Computed values

orthorhombic ordered Na₀.₅Li₀.₅MgF₃ in Amm2 by PBEsol+D3(BJ) → average electron effective mass 0.57 m_0
hexagonal TaGaP in P6̄2m by LDA → electronic density of states near the Fermi level (within about 0.4 eV) 0.482 states/eV per atom
β-CaSiO₃ in P1̄, gallium-for-silicon substitution (site 2 of 3), 1 in 6 by PBEsol → M_tot per cell 1 Bohr magnetons, largest single-site spin moment (m_max) 0.155 Bohr magnetons
SnPtS2Se2 in P3m1, P substituting for Se (site 1 of 4), 1 in 12 by r²SCAN+D3(BJ) → calculated energy separation between the highest filled and lowest empty states 0.176 eV